At the PET-MAD-S 1.6 (machine-learned potential) level, NbW<sub>2</sub>C (space group No. 63) (remark: without LO-TO splitting) shows a highest-frequency Γ mode without LO–TO splitting of 504 1/cm.

At the r2SCAN level, SrHgSi (space group P63/mmc) (+1.6% uniaxial strain along [0001]) shows a calculated band-gap energy of 0.0 eV.

According to DD-r²SCANH, LuVO<sub>4</sub> (space group No. 63) has a calculated E<sub>g</sub>^dir of 6.028 eV. In experiments on LuVO4 (I41/amd), the band gap is 3.8 eV (single crystal).

According to BLYP, SrZnHgAl<sub>2</sub> (space group No. 63) has a cell volume per atom of 24 A^3/atom.